First-principles data

Compound	Symmetry	Functional	Volume [Å³/atom]
ErVC$_2$	No. 166	PBEsol	11.2